Computed values

We ran DFT (PBEsol) on the Pb2CdSeTe2(110) surface in C2/m, No. 12 (4.2 Å film) and found that its theoretical direct band gap is 1.460 eV.
We ran HSE06 hybrid DFT on the MgHg2SSe2(100) surface in Cmc21, No. 36 (12.7 Å film) and found that its theoretical direct band gap is 2.011 eV.
When the Ge3Si(110) surface in I-42d, No. 122 (4.0 Å film, hydrogen-capped) is calculated with DFT (PBEsol), the theoretical direct band gap is 2.051 eV.
We ran r2SCAN meta-GGA on the (001) surface of Sr4O3F2 in C2/m (15.3 Å film) and found that its theoretical direct band gap is 3.855 eV.